| Crystal | Symmetry | Method | Formation energy per atom [eV per atom] |
|---|---|---|---|
| ordered MnSe₀.₇₅S₀.₂₅ | P-43m | r2SCAN+rVV10 | -0.95 |
| Sn₂Mg₂Li | P-3m1 | r2SCAN | -0.11 |
| hexagonal InFeO₃ | P6₃/mmc | r2SCAN+U | -1.81 |
| Ba2Ni3P3H | P4/mmm | r2SCAN | -0.82 |